Simulation summary

compound; functional; remark; thermodynamic threshold energy at 0 K [eV]
gas-phase dissociative electron attachment e⁻ + TeMe(NHMe) → Te(NHMe) + CH3⁻; B2GP-PLYP-D3(BJ)//ωB97X-D3(BJ); not checked against measurements; 2.10
the gas-phase ion-pair formation e⁻ + Al(NCO)2 → Al(NCO)⁺ + NCO⁻ + e⁻; CCSD(T)//ωB97X-D3(BJ); not checked against measurements; 8.76
gas-phase reaction e + VO₂(OH) → OH⁺ + VO₂ + 2e; CCSD(T)//ωB97X-D3(BJ); "not checked against measurements; some of this molecule's thresholds have a large triples correction"; 17.81
the gas-phase dissociative ionization e⁻ + GeBrI3 → GeI3⁺ + Br + 2 e⁻; CCSD(T)//ωB97X-D3(BJ); not checked against measurements; 10.47
gas-phase dissociative attachment (e + Mo(C₂H₄)(CO)₄ → CO + Mo(C₂H₄)(CO)₃⁻); ωB97M-V//ωB97X-D3(BJ); not checked against measurements; 0.05
the gas-phase dissociative ionization e⁻ + GeBrI → GeBr⁺ + I + 2 e⁻; r2SCAN-D4//ωB97X-D3(BJ); not checked against measurements; 10.19
gas-phase dissociative attachment (e + GeCl₃(NSi₂H₆) → NSi₂H₆ + GeCl₃⁻); ωB97M-V//ωB97X-D3(BJ); not checked against measurements; -0.07
dissociative (e,2e) reaction of gas-phase SnHBr₃ leading to neutral SnHBr₂ and the Br⁺ ion; ωB97M-V//ωB97X-D3(BJ); not checked against measurements; 14.79